Crystal  Symmetry  Case  Functional  Remark  [ρ(B) − ρ(0)]/ρ(0) (orbital, B ⊥ J, mean of three axes, Bλ = 100 T nm) [%]  [ρ(B) − ρ(0)]/ρ(0) (orbital, B ⊥ J, mean of three axes, Bλ = 1000 T nm) [%]  Orbital LMR at B × MFP = 100 T nm (mean of three axes) [%]  Orbital LMR at B × MFP = 1000 T nm (mean of three axes) [%]
Pb$_3$SnZr$_5$  No. 193  r2SCAN structure  HSE06 + Boltzmann transport with a constant mean free path  not checked against measurements  4.4  84  1.8  24
InS$_2$Ta  No. 194  r2SCAN structure  LAK + Boltzmann transport with a constant mean free path  not checked against measurements; without dispersion, so weakly bound layers or chains may lie too far apart  1.4  29  0.36  6.4
LuPt2Si2  I4/mmm  r2SCAN structure  HSE06 + Boltzmann transport with a constant mean free path  not checked against measurements  0.89  32  0.34  11
ZrTi2Ga4  I4/mmm  r2SCAN structure  PBEsol + Boltzmann transport with a constant mean free path  not checked against measurements  1.1  36  0.54  12
BaIrP  No. 198  r2SCAN structure  r2SCAN with spin–orbit coupling + Boltzmann transport with a constant mean free path  not checked against measurements  1.4  49  0.50  9.3
Y3GaC  Pm-3m  r2SCAN structure  r2SCAN + Boltzmann transport with a constant mean free path  not checked against measurements; its Fermi surface is small, so slight doping could change this greatly  8.0  230  1.4  10
Ba$_3$Li$_4$Sb$_4$  No. 71  r2SCAN structure, axes a < b < c  r2SCAN + Boltzmann transport with a constant mean free path  not checked against measurements; without dispersion, so weakly bound layers or chains may lie too far apart; its Fermi surface is small, so slight doping could change this greatly; it has a gap, or nearly one, in some functional, so may be no metal  3.6  180  0.24  1.8
PPd$_5$Zn  No. 123  r2SCAN structure  r2SCAN + Boltzmann transport with a constant mean free path  not checked against measurements  1.1  34  0.41  11